a Si dangling bond (backed by three C) with added S near the interface of SiO2 on the polar faces of 4H-SiC, 0.8 Å into the 4H-SiC from interface 1, the Si face, (0001), of 4H-SiC against SiO2 / HISS (remark: one site in one model; shallow levels aren't counted; a lower structure may be missing; the passivant also bonds to other atoms; its rebonding leaves an atom further out short of a bond; its depth differs with its charge) / favored charge state with the Fermi energy at the 4H-SiC VBM 1 e / most stable charge state when E_F lies at the CBM of 4H-SiC -1 e